Computed values

## Co2Ni3Si10 (C2/m, monoclinic), neutral cobalt monovacancy, 45-atom supercell, referenced to the pure elements
GGA-PBE results
E_f: 2.85 eV